Calculated properties

compound, symmetry, case, method, result
Ni8In2Bi, P4/mmm, "Co substituting for Ni (site 2 of 3), 1 in 32", DFT-PBEsol, DOS near E_F (about ±0.4 eV) 0.995 states/eV per atom; near-E_F spin polarization -13.08 %; net spin magnetic moment per cell 3.112 Bohr magnetons
Zr2TiMoSe8, C2/m, -, rVV10, DOS near E_F (about ±0.4 eV) 0.550 states/eV per atom; polycrystalline shear modulus in the Voigt-Reuss-Hill approximation 23.97 GPa; E_VRH 59.66 GPa; Hill-averaged Poisson ratio 0.244